Computed values

Crystal	Symmetry	System	Method	Remark	Result
O vacancy whose neighbors include 2 N in place of 2 O, near the interface of a-HfO2 on a-In3GaZn2O8	-	0.1 Å into the amorphous HfO2 from interface 1	TASK	one site in one model; one charge is only metastable; the glass itself may hold the carrier; the defect moves or rebonds away from this site; a nearby site is lower; a lower state of another sort isn't counted; includes a wider rearrangement of the stack; the same calculation in HSE06 missed its lab check	Et − Ev (+3/+2), a-In3GaZn2O8 2.20 eV
aluminum	Fm-3m, no. 225	Mn_Al–F_Al pair (with F off-center), 108-site supercell, 3.32 Å apart, on lattice sites 2.82 Å apart, sharing 1 host neighbour, F beside 3 Al	DFT-r2SCAN	-	d_min(F-Al) 1.94 angstrom; off-center displacement of F 1.54 angstrom
the gas-phase reaction MgH2 + NH3 → MgH(NH2) + H2	-	-	ωB97M(2)//PBE0-D3(BJ)	not checked against measurements; the barrier from the reactants' complex may be much higher	enthalpy of activation at 298 K (one step, relative to separated reactants) 15.7 kJ mol⁻¹
clean Cu(111) surface	-	reaction [C5H4N]* + RuCp2 → C5H5* + [C5H4N]Ru(C5H5)* (RuCp2 = bis(cyclopentadienyl)ruthenium) at a full inhibitor layer of pyridine (bound by pyridine → C5H4N* + ½ H2; 4.7 per nm²), 1.48 nm² cell	optB88-vdW//r²SCAN+rVV10	not checked against measurements; from a constrained structure, not a true saddle	transition-state energy relative to the separated reactants 5.60 eV; energy barrier with respect to the adsorbed state 6.31 eV
clean W(110) surface	-	O atom (bonded to Ru) of intact adsorbed RuO4, coverage 0.88 per nm²	RPBE ΔSCF on r²SCAN+rVV10 geometries	not checked against measurements; partly dissociated, with a bond stretched by over 18%; at best metastable, as a reacted form is lower; a charge-transfer final state, so the main line may lie higher	O 1s BE shift (after adding the work function of the surface without adsorbates, reference: O attached to Ru in RuO4 vapor) -4.41 eV
gaseous GaHBr	-	name: bromohydridogallium	ωB97X-D3(BJ)	-	zero-point vibrational energy 0.163 eV
aqueous conversion of [In(HO2)(OH)(H2O)4]⁺ (octahedral, singlet, ligand bound by 1 O, protonated at O) to [In(HO2)(OH)(H2O)3]⁺ (trigonal bipyramidal, singlet, ligand bound by 1 O, protonated at O)	-	balanced by liquid water; ligand, in any protonation state: peroxide	r²SCAN-D4/SMD//B3LYP-D4 with no outer waters	not checked against measurements	standard Gibbs energy difference (products − reactants) at 25 °C 19.6 kJ mol⁻¹
indium gallium zinc oxide	R3m, no. 160	Ar interstitial defect	DFT-r2SCAN	-	Bader charge on Ar for defect charge state q = +2 0.00 e; Bader charge on Ar for defect charge state q = 0 -0.06 e
amorphous In-Ga oxide (In:Ga = 3:1)	-	O vacancy (charge +1; the missing O was bonded to 3 In and 1 Ga; nearest metals Ga at 1.7 Å, In at 1.9 Å, In at 2.4 Å, In at 3.2 Å and Ga at 3.4 Å)	HSE06 on r²SCAN geometries	not checked against measurements; a learned potential made the glass; it may ionize in a larger cell; this form is never the stable one in HSE06	rms EPR linewidth ΔB_rms (whole pattern, In, Ga and H hyperfine structure) 318.7 mT; rms width of the whole ESR spectrum from In, Ga and H hyperfine coupling with the dominant nucleus omitted 45.3 mT; spin participation number divided by the number of atoms in the cell (N ≈ 180) 0.049
iridium	Fm-3m, no. 225	pair of substitutional aluminum (replacing iridium) and interstitial carbon atoms, 108-site supercell, 3.40 Å apart, sharing 3 host neighbours, C beside 6 Ir	PBEsol on rescaled r²SCAN geometries	not checked against measurements; the interaction reaches far, so further shells and periodic images may matter	binding energy Eb (positive values indicate an attractive interaction) 0.170 eV
titanium disilicide	Cmcm, no. 63	N interstitial defect	LAK + defect scattering theory	not checked against measurements; another form has nearly the same energy	direction-averaged residual resistivity per atomic percent in the dilute limit 42.7 μΩ cm per at.%
the 180° domain wall on (10-10) in wurtzite BN	-	the zigzag inversion boundary IDB*, at -4% biaxial strain across the polar axis	HSE06 on r²SCAN+rVV10 geometries	not checked against measurements; the path didn't fully converge	Peierls energy barrier for one-step translation of the whole domain wall 1873.6 mJ/m²
gaseous BClBr2	-	name: dibromochloroborane	binary-encounter-Bethe (BEB) theory on Hartree-Fock orbitals with an ωB97M-V threshold	not checked against measurements	electron-impact TICS at 100 eV 11.4 Å²; electron-impact TICS at 200 eV 8.68 Å²; electron-impact TICS at 500 eV 4.92 Å²; electron-impact TICS at 1000 eV 2.94 Å²
gaseous Ga(SiMe3)Cl2⁻	-	doublet, anion of: dichloro(trimethylsilyl)gallium	ωB97X-D3(BJ)	-	Hirshfeld charge on Ga 0.02 e; Hirshfeld charge on the trimethylsilyl ligand -0.23 e; Hirshfeld net atomic charge on each chlorine -0.40 e; Hirshfeld ρs(Ga) 0.67; Hirshfeld spin population on the trimethylsilyl ligand 0.19; Hirshfeld atomic spin population of each Cl 0.07
gas-phase dissociative electron attachment e⁻ + BCl2(OMe) → BCl(OMe) + Cl⁻	-	-	ωB97M-V//ωB97X-D3(BJ)	not checked against measurements	thermodynamic energy threshold E_thr at 0 K 1.65 eV
OH-covered wurtzite ZnO(0001) with 5.6 bridging OH groups per nm²	-	reaction OH* + CF3COOH → O2CCF3* + H2O (surface group's replacement), 1.08 nm² cell	r²SCAN+rVV10	not checked against measurements; the polar slab has an unscreened field; the product isn't quite the equation's	E(separated products) − E(separated reactants) -1.23 eV; ΔE_rxn from the separated reactants to the adsorbed products, prior to desorption -2.21 eV; product desorption energy 0.98 eV